Calculated properties

| crystal | space group | system | method | remark | result |
|---|---|---|---|---|---|
| 3C-SiC | F-43m | interstitial N, charge +1, 2 unpaired electrons, no free-carrier scattering | PBEsol (partly with r²SCAN force constants) + T-matrix and Boltzmann transport | the same calculation in r2SCAN missed its lab check on dopants that give free carriers; the defect's scattering is probably a little low; leaves out scattering by the defect's spin or reorientation; may not be converged in the phonon mesh; from a small supercell, whose images affect the defect strongly | lattice thermal conductivity at 300 K (1e17 defects/cm³) 481 W/(m K); lattice thermal conductivity at 300 K (1e18 defects/cm³) 467 W/(m K); lattice thermal conductivity at 300 K (1e19 defects/cm³) 386 W/(m K); lattice thermal conductivity at 300 K (1e20 defects/cm³) 217 W/(m K); lattice thermal conductivity at 300 K (1e21 defects/cm³) 89.2 W/(m K) |
| hexagonal GaN | - | Co(Ga), +2 charge state, 1 × 10²⁰ defects per cm³, excluding scattering by free carriers, isotropic average | PBEsol (partly with r²SCAN force constants) + T-matrix and Boltzmann transport | the same calculation in r2SCAN missed its lab check on dopants that give free carriers; the defect's scattering is probably a little low; the change in the bonds probably reaches beyond the atoms calculated; from a small supercell, whose images affect the defect strongly | lattice thermal conductivity at 300 K (free paths limited by boundaries to 20 nm) 16.6 W/(m K); lattice thermal conductivity at 300 K (free paths limited by boundaries to 100 nm) 38.8 W/(m K); lattice thermal conductivity at 300 K (free paths limited by boundaries to 1000 nm) 82.7 W/(m K) |
| wurtzite AlN | P6₃mc | Ti(Al), q = -1, 2 unpaired e⁻, directional avg., excl. free-carrier scattering | r²SCAN + T-matrix and Boltzmann transport | this method missed its lab check on dopants that give free carriers; the defect's scattering is probably a little low; leaves out scattering by the defect's spin or reorientation | lattice thermal conductivity at 300 K (1e17 defects/cm³) 343 W/(m K); lattice thermal conductivity at 300 K (1e18 defects/cm³) 335 W/(m K); lattice thermal conductivity at 300 K (1e19 defects/cm³) 283 W/(m K); lattice thermal conductivity at 300 K (1e20 defects/cm³) 156 W/(m K); lattice thermal conductivity at 300 K (1e21 defects/cm³) 57.8 W/(m K) |
| rock-salt MgO | - | Asᵢ, q = -1, defect density 1×10²⁰ cm⁻³, without phonon-carrier scattering | HSE06 (partly with r²SCAN force constants) + T-matrix and Boltzmann transport | the same calculation in r2SCAN missed its lab check on dopants that give free carriers; the defect's scattering is probably a little low | lattice thermal conductivity at 300 K (with only the defect's force-constant change, as if it had no mass) 29.1 W/(m K) |
| wurtzite InN | P6₃mc | vanadium incorporated on the In sublattice, +2 charge state, 1 × 10²⁰ defects per cm³, excluding scattering by free carriers, isotropic average | HSE06 (partly with r²SCAN force constants) + T-matrix and Boltzmann transport | the same calculation in r2SCAN missed its lab check on dopants that give free carriers; the change in the bonds probably reaches beyond the atoms calculated; from a small supercell, whose images affect the defect strongly | lattice thermal conductivity at 300 K (with only the defect's mass change) 86.3 W/(m K) |
| beta-Ga₂O₃ | - | Niᵢ, q = +2, S = 2/2, n_def = 1×10²⁰ cm⁻³, without phonon–carrier scattering, orientational average | PBEsol (partly with r²SCAN force constants) + T-matrix and Boltzmann transport | the same calculation in r2SCAN missed its lab check on dopants that give free carriers; the defect's scattering is probably a little low; leaves out scattering by the defect's spin or reorientation | lattice thermal conductivity at 300 K (free paths limited by boundaries to 20 nm) 4.58 W/(m K); lattice thermal conductivity at 300 K (free paths limited by boundaries to 100 nm) 6.94 W/(m K); lattice thermal conductivity at 300 K (free paths limited by boundaries to 1000 nm) 10.4 W/(m K) |
| GaInZnO₄ | R3m | Alᵢ, ordered cell, q = +3, no phonon-electron scattering, n_def = 1e20 cm⁻³, isotropic average | r²SCAN + T-matrix and Boltzmann transport | this method missed its lab check on dopants that give free carriers; the defect's scattering is probably a little low; the real, disordered material conducts heat much less well | lattice thermal conductivity at 300 K (with only the defect's force-constant change, as if it had no mass) 14.8 W/(m K) |
| bixbyite In₂O₃ | - | Mo(In), C2-symmetric In site, q = +2, 1 unpaired electron(s), no free-carrier scattering | HSE06 (partly with r²SCAN force constants) + T-matrix and Boltzmann transport | the same calculation in r2SCAN missed its lab check on dopants that give free carriers; the defect's scattering is probably a little low; leaves out scattering by the defect's spin or reorientation | lattice thermal conductivity at 300 K (1e17 defects/cm³) 12.8 W/(m K); lattice thermal conductivity at 300 K (1e18 defects/cm³) 12.7 W/(m K); lattice thermal conductivity at 300 K (1e19 defects/cm³) 12.6 W/(m K); lattice thermal conductivity at 300 K (1e20 defects/cm³) 11.4 W/(m K); lattice thermal conductivity at 300 K (1e21 defects/cm³) 7.72 W/(m K) |
| β-Si₃N₄ | - | Ptᵢ, defect charge q = 0, n_def = 1 × 10^20 cm^-3, orientation-averaged | r²SCAN + T-matrix and Boltzmann transport | this method missed its lab check; may not be converged in the phonon mesh; the change in the bonds probably reaches beyond the atoms calculated; this method makes the pure crystal's conductivity far too high | lattice thermal conductivity at 300 K (free paths limited by boundaries to 20 nm) 20.6 W/(m K); lattice thermal conductivity at 300 K (free paths limited by boundaries to 100 nm) 45.6 W/(m K); lattice thermal conductivity at 300 K (free paths limited by boundaries to 1000 nm) 80.2 W/(m K) |
| rutile SnO2 | P42/mnm | As on O's site, charge +3, As relaxed off the site, like an interstitial beside a vacancy, no free-carrier scattering, 1e20 defects/cm³ | r²SCAN + T-matrix and Boltzmann transport | this method missed its lab check on dopants that give free carriers; the defect's scattering is probably a little low | lattice thermal conductivity at 300 K (perpendicular to c) 18.5 W/(m K); lattice thermal conductivity at 300 K (along c) 27.1 W/(m K) |
| BN | F-43m | Cl on N's site, neutral, 1e20 defects/cm³ | r²SCAN + T-matrix and Boltzmann transport | this method missed its lab check | lattice thermal conductivity at 300 K (free paths limited by boundaries to 20 nm) 49.2 W/(m K); lattice thermal conductivity at 300 K (free paths limited by boundaries to 100 nm) 107 W/(m K); lattice thermal conductivity at 300 K (free paths limited by boundaries to 1000 nm) 198 W/(m K) |
| alpha-Al2O3 | R-3c | H on O's site, charge -2, 1 unpaired electron, H relaxed off the site, like an interstitial beside a vacancy, no free-carrier scattering, averaged over directions | HSE06 (partly with r²SCAN force constants) + T-matrix and Boltzmann transport | the same calculation in r2SCAN missed its lab check on dopants that give free carriers; the defect's scattering is probably a little low; leaves out scattering by the defect's spin or reorientation | lattice thermal conductivity at 300 K (1e17 defects/cm³) 37.3 W/(m K); lattice thermal conductivity at 300 K (1e18 defects/cm³) 37.1 W/(m K); lattice thermal conductivity at 300 K (1e19 defects/cm³) 34.9 W/(m K); lattice thermal conductivity at 300 K (1e20 defects/cm³) 24.5 W/(m K); lattice thermal conductivity at 300 K (1e21 defects/cm³) 10.3 W/(m K) |